DFT results

crystal & space group & case & theory & mean density of states in a window of roughly ±0.4 eV centred on E_F [states/eV per atom] \\
\hline
K2HfTaO6 & Fm-3m, cubic & V_{Hf}⁰ defect, 40-atom cell & rev-vdW-DF2 & 0.747 \\